{"formula": "Li₂BiInSe₄", "sg": "P2/m", "xc": "r²SCAN", "Bader partial charge averaged over Li sites [e]": 0.91, "Bader partial charge averaged over Bi sites [e]": 1.19, "Bader partial charge averaged over In sites [e]": 1.26, "Bader partial charge averaged over Se sites [e]": -1.07}
{"formula": "Ti₅Mo₄Pd", "sg": "P4/mmm", "xc": "r²SCAN", "Bader partial charge averaged over Ti sites [e]": 1.14, "Bader partial charge averaged over Mo sites [e]": -1.09, "Bader partial charge averaged over Pd sites [e]": -1.33}
{"formula": "Zr₃TaNi₂", "sg": "Fmm2", "xc": "r²SCAN", "Bader partial charge averaged over Zr sites [e]": 1.00, "Bader partial charge averaged over Ta sites [e]": -0.29, "Bader partial charge averaged over Ni sites [e]": -1.35}
{"formula": "Sr2Au4In3Sn", "sg": "P-4m2", "xc": "r²SCAN", "Bader partial charge averaged over Sr sites [e]": 1.46, "Bader partial charge averaged over Au sites [e]": -1.08, "Bader partial charge averaged over In sites [e]": 0.39, "Bader partial charge averaged over Sn sites [e]": 0.23}
{"formula": "RuTa₂(P₂O₇)₃", "sg": "P2₁/c", "xc": "r²SCAN", "Bader partial charge averaged over Ru sites [e]": 1.40, "Bader partial charge averaged over Ta sites [e]": 3.16, "Bader partial charge averaged over P sites [e]": 3.91, "Bader partial charge averaged over O sites [e]": -1.48}
{"formula": "NaC₂O₂", "sg": "P2₁/c", "xc": "r²SCAN", "Bader partial charge averaged over Na sites [e]": 0.90, "Bader partial charge averaged over C sites [e]": 0.86, "Bader partial charge averaged over O sites [e]": -1.31}
{"formula": "CsBr2F", "sg": "P4/mmm", "xc": "r2SCAN+rVV10", "Bader partial charge averaged over Cs sites [e]": 0.89, "Bader partial charge averaged over Br sites [e]": -0.06, "Bader partial charge averaged over F sites [e]": -0.77}
{"formula": "Sc₃BS₆", "sg": "Cmc2₁", "xc": "r²SCAN", "Bader partial charge averaged over Sc sites [e]": 1.87, "Bader partial charge averaged over B sites [e]": 1.61, "Bader partial charge averaged over S sites [e]": -1.20}